Within r²SCAN, BP (F-43m) with Te on 6.25% of the P sites (2.7×10²¹ cm⁻³) (periodic array of neutral dopants, at the undoped r2SCAN lattice, no spin-orbit coupling) (remark: not checked against measurements) is found to have a dopant-induced VB edge shift (host-core reference) of -0.090 eV, a spectral weight P_Km(k) of the valence band edge state of 98 %, a Te-projected weight of the valence-band edge of 4.9 %, a dopant-induced CB edge shift (host-core reference) of -0.175 eV, an unfolded spectral weight of the conduction band minimum of 99 % and a proportion of the CBM wavefunction residing on Te of 8.5 %. Pb on Y's site in YAl3N4 [Cm] (an ordered alloy, in the growth that favours it most, with chemical potentials relative to the elements of 0 eV for Pb and -2.89 eV for Y) was studied in r2SCAN with HSE06 band edges (remark: the host itself is unstable; the chemical potentials are unsure; not checked against measurements), where its formation energy in the +1 charge state with the Fermi level at the valence band maximum equals -0.42 eV and its defect formation energy at mid-gap equals 1.44 eV. Within r²SCAN, an O atom (bonded to 1 In and 2 Ga; 2.52 Å from the defect) at an O vacancy holding one H (charge -1; as H on metal; the missing O was bonded to 1 In and 2 Ga; nearest metals Ga at 1.3 Å, Ga at 1.8 Å, In at 2.4 Å, Ga at 3.1 Å and Ga at 3.6 Å) in indium gallium oxide (amorphous, 1 In per 5 Ga) (remark: such values missed their lab check; a learned potential made the glass; the structure isn't a minimum in HSE06; it may ionize in a larger cell; metals trap two of the electrons, and in HSE06 such forms are almost never as stable as charge +1) is found to have an oxygen-17 quadrupolar coupling C_Q of 4.10 MHz and a η_Q of 0.54. The Zr-vacancy pair (Zr(Hf)–V(O)) in o-HfO₂ [Pca2₁] (charge +1, spin 1/2, on the O site with 3 Hf at a mean 2.10 Å, about C1 symmetry, nucleus: Zr with 6 O at 2.11 to 2.21 Å, part of the defect and with the most spin) was studied in DD-PBE0 on HSE06 geometries (remark: the isotropic part is numerically unsure by about 3 MHz; the electron may be partly the host's own; the isotropic part lacks core polarization), where its isotropic hyperfine parameter a for zirconium-91 equals -124 MHz. Within LAK on r2SCAN geometries, an O atom (of a hydroxyl; neighbours Zn at 2.14 Å (which has 4 O), In at 2.24 Å (6 O), In at 2.38 Å (6 O); H at 0.988 Å; 0.99 Å from the defect) at interstitial H (charge -1; as a hydroxyl; nearest metals In at 2.6 Å, In at 2.6 Å, In at 2.8 Å, In at 2.9 Å and Zn at 2.9 Å) in amorphous In-Ga-Zn oxide (In:Ga:Zn = 10:1:1) (remark: such values missed their lab check; a learned potential made the glass; metals trap two of the electrons, and in HSE06 such forms are almost never as stable as charge +1; includes a lasting rearrangement of the glass) is found to have an oxygen-17 quadrupolar coupling C_Q of -5.63 MHz and a η_Q of 0.25. the insertion reaction YCl₃ + SiCl₂ → Y(SiCl₃)Cl₂ in the gas phase was studied in collision-limit rate theory on ωB97M-V//ωB97X-D3(BJ) (remark: this method missed its lab check on rates; no saddle was found, and the real rate may be far lower; a species has a lower isomer; may be far slower at low pressure; the bond is only partly broken in the product), where its log10 of an upper limit on the reaction probability per collision at 400 °C in the high-pressure limit equals -0.1. Within B3LYP-D4/C-PCM, the first intermediate in the aqueous oxidation of the Al-As bond of Al(OH)2(H2O)-AsH2 (a cluster model of AlAs) by Br2 (3 further explicit waters, etchant at 1 mol/L, multistep oxidation; at this point: with the bond whole and no new group other than water on the metal after the oxidant has split) is found to have a length of the Al–As bond to the leaving group of 2.703 Å. Within r2SCAN+rVV10, single Bi atom on freestanding monolayer 1H-WS₂ with an O_S substitutional defect in the upper face (at the transition state for passing through) is found to have a shortest Bi–W interatomic distance of 2.57 Å and a sheet deformation energy of 9.32 eV. The Si-vacancy pair (Si(B)–V(B)) in c-BN (charge 0, Cs symmetry) was studied in HSE06 at r2SCAN's lattice, where its ⟨d(Si–N)⟩ over 2 N neighbors of the defect Si equals 1.660 Å. Within r²SCAN, the Ca-vacancy pair (Ca(Ga)–V(Ga)) in β-Ga₂O₃ [C2/m] (on the Ga site with 4 O neighbours at a mean 1.84 Å and the Ga site with 6 O neighbours at a mean 2.00 Å, net spin 2 μB at charge +2 and 1 μB at charge +1, in a metastable form at charge +2 and +1) (remark: one charge is never the lowest (negative U); the same atoms are lower as another defect; may be a broken-symmetry spin state; one charge would lose its carrier to a band; such values missed their lab check) is found to have a 1D effective phonon energy ħΩ, charge +2, +2/+1 CCD of 20 meV, a lattice relaxation energy in charge state +1, starting from the relaxed structure of charge state +2 of 0.38 eV, a Huang-Rhys parameter for charge state +1, from the relaxed geometry of charge state +2 of 6.4, a 1D effective phonon energy ħΩ, charge +1, +2/+1 CCD of 29 meV and a PL band width W(0 K) for electron capture by the +2 state of 0.38 eV. A Ta interstitial (Taᵢ) in rhombohedral BaTiO₃ was studied in DD-RSH-CAM (remark: a lower state may be missing; an unsure finite-size correction; the guest may have taken a host atom's site; this method missed its lab check on levels), where its E_ZPL (electron capture, initial charge +5) equals 3.18 eV, its lattice relaxation energy for electron capture by the +5 charge state equals 1.66 eV, its mean phonon energy ħω for electron capture at q = +5 equals 50 meV, its classical energy barrier to non-radiative electron capture by the defect in charge state +5 equals 0.35 eV, its emission maximum assuming radiative electron capture by a center of charge +5 equals 1.52 eV and its PL band width W(300 K) for electron capture by the +5 state equals 0.78 eV. a Si dangling bond with three O back-bonds near the nitrided SiO₂/Si₀.₇₅Ge₀.₂₅(110) interface, with the Si₀.₇₅Ge₀.₂₅ strained to Si (6.1 Å into the amorphous SiO2 from interface 1, total charge 0, reaction: Si• + HF → Si-F + H) was studied in HISS (remark: one path at one site in one model; the released atom ends up bonded, not free; the reactants have a lower arrangement; not checked against measurements), where its forward energy barrier equals 1.00 eV and its E_FS − E_IS equals -1.80 eV. Within r²SCAN, a Zn atom (bonded to 3 O and 1 H; to 4 O without the defect; 1.69 Å from the defect) at an O vacancy with one H 3.9 Å away (charge -1; as H on metal; the missing O was bonded to 4 Zn; the metals nearest to the vacant site are Zn at 1.6 Å, Zn at 1.8 Å, Zn at 1.9 Å, Zn at 2.1 Å and Zn at 2.9 Å) in gallium zinc oxide (amorphous, 1 Ga per 2 Zn) (remark: not checked against measurements; a learned potential made the glass; it may ionize in a larger cell; metals trap two of the electrons, and in HSE06 such forms are almost never as stable as charge +1; without the cell's charged background, about 0.2 eV higher per unit of positive charge; with the core hole its sign may differ) is found to have an initial-state Zn 1s core-level binding energy shift relative to the Zn average in the defect-free film of 0.28 eV and a change in the atom's initial-state Zn 1s binding energy on introducing the defect of 0.38 eV. The In-vacancy pair (In(Cd)–V(Te)) in zinc-blende CdTe [F4̄3m] (charge +1, atom: Cd with 3 Te at 2.76 to 2.77 Å, 3.5 Å from the defect) was studied in r2SCAN ΔSCF (remark: such values missed their lab check, which had only other elements), where its Cd 3d BE shift vs. pristine crystal equals 0.69 eV, its initial-state contribution to the Cd 3d core-level shift relative to the perfect crystal equals 0.64 eV and its final-state term of the Cd 3d CLS (referenced to the defect-free bulk) equals 0.05 eV. an adatom of K on free-standing monolayer GaSe was studied in r2SCAN+rVV10 (remark: depends on the cell's size; not checked against measurements), where its zero-charge defect formation energy, bcc potassium metal reservoir equals -0.27 eV. MoOCl₃(ads) → MoOCl₂(ads) + Cl(ads) on Mo(110) at a Si precoverage of 10.7 nm⁻² (1.12 nm² cell) was studied in optB88-vdW//rev-vdW-DF2 (remark: the same calculation in rev-vdW-DF2 missed its lab check on clean surfaces' barriers), where its transition-state energy referenced to the vapor-phase reactant equals -2.13 eV and its transition-state energy relative to that on the clean surface, both referenced to the gas phase equals 2.97 eV. Within ωB97M-V/SMD//B3LYP-D4, the aqueous cleavage of the Al-N bond of AlCl2(H2O)-NHAl(OH)2(H2O) (a cluster model of AlN) by HF with H3O⁺ (3 further explicit waters, etchant at 1 mol/L, its parts already together, a path on which the metal first binds the new group) (remark: this method missed its lab check; the metal has fewer neighbors than in many solids, so may react far more easily than its film; the metal may hold too few waters; ωB97M-V's barriers on metals are below measured ones; forms with a further bridge, which can be much lower, were left out) is found to have a free energy of activation ΔG_act (25 °C, max. rise from reactants or any prior minimum) of 59.3 kJ mol⁻¹ and a log10 of the reaction rate per bond in 1/s from the Eyring equation at 25 °C with the preassociated etchant complex at 1 M of 2.4. Within r²SCAN, a Zn atom (bonded to 4 O; 3.98 Å from the defect) at an O vacancy with one H 2.3 Å away (charge +1; as H on metal; the missing O was bonded to 1 In, 1 Ga and 2 Zn; the metals nearest to the vacant site are Ga at 2.0 Å, Zn at 2.2 Å, Zn at 2.4 Å, In at 3.0 Å and Ga at 3.1 Å) in amorphous InGaZnO4 (remark: such values missed their lab check; a learned potential made the glass) is found to have a ⁶⁷Zn C_Q of 16.3 MHz and a η_Q of 0.38. Within RPBE on rescaled r2SCAN geometries, a free-standing (111) slab, 1.93 nm thick, of TaC [Fm3̄m] (15 atomic layers, both faces Ta-terminated) (remark: not checked against measurements) is found to have a per-atom excess energy E_exc vs. bulk (0 K, extra atoms vs. Ta metal) of 0.127 eV per atom and a surface energy per nominal area at 0 K (excess atoms referenced to Ta metal) of 1.74 J m⁻². The Al-H pair (Al(Zr)–Hᵢ) in HfZrO₄ [Pc] (polar orthorhombic phase, Hf and Zr in alternate (001) planes, charge +1, spin 1/2, about C1 symmetry, nucleus: O with 1 H at 0.98 Å, 1 Al at 1.93 Å, 1 Hf at 2.37 Å and 1 Zr at 2.61 Å, 2.76 Å from the atom with the most spin) was studied in HSE06 (remark: a lower, rearranged state exists), where its ¹⁷O principal hyperfine coupling constant (smallest in magnitude) equals -2.17 MHz, its principal component of A(¹⁷O) with the second-largest magnitude equals -2.23 MHz, its largest-magnitude principal value of the ¹⁷O hyperfine tensor equals -12.9 MHz and its core correction A_1c to the ¹⁷O Fermi-contact hyperfine coupling equals 2.70 MHz. An O atom (bonded to 2 In and 2 Zn; 3.61 Å from the defect) at interstitial H (charge -1; as a hydroxyl; nearest metals Zn at 2.2 Å, In at 2.5 Å, Zn at 2.5 Å, Zn at 2.6 Å and Zn at 2.7 Å) in indium zinc oxide (amorphous, 1 In per 2 Zn) was studied in r²SCAN (remark: not checked against measurements; a learned potential made the glass; it may ionize in a larger cell; metals trap two of the electrons, and in HSE06 such forms are almost never as stable as charge +1; includes a lasting rearrangement of the glass; without the cell's charged background, about 0.2 eV higher per unit of positive charge; with the core hole its sign may differ), where its initial-state O 1s core-level binding energy shift relative to the O average in the defect-free film equals -0.61 eV and its change in the atom's initial-state O 1s binding energy on introducing the defect equals -0.44 eV. Within PBE0-D3(BJ)//ωB97X-D3(BJ), the reactant complex of the gas-phase abstraction Cu(Me-amd) + CH3 → Cu(CH3NC(CH2)NCH3) + CH4 (doublet; Me-amd: N,N'-dimethylacetamidinate) (remark: not checked against measurements) is found to have an enthalpy minus the summed enthalpies of the isolated reactants, all at 298 K of -126.7 kJ mol⁻¹. The band of the symmetric Si-C stretch of CH3 bonded to Si (mixed with the Al-O stretch of O bonded to three Al and Si; one mode per cell) at the reacting site after the step SiMe3(NMe2) → SiMe3* + NMe2* on clean α-Al₂O₃(0001) surface (1.4 nm² cell) was studied in r2SCAN+rVV10 (remark: not checked against measurements; other bonds also changed, which the equation doesn't show; the product may have lower forms), where its absolute IR intensity A per cell (E-field perpendicular to the surface) equals 5.1 km/mol. Within PBE0-D3(BJ)//ωB97X-D3(BJ), the reactant complex of the gas-phase ligand exchange NiCp(NO) + Al(CH3)3 → Ni(CH3)(NO) + Al(CH3)2Cp (singlet) (remark: not checked against measurements; spin-contaminated) is found to have an enthalpy minus the summed enthalpies of the isolated reactants, all at 298 K of -20.6 kJ mol⁻¹.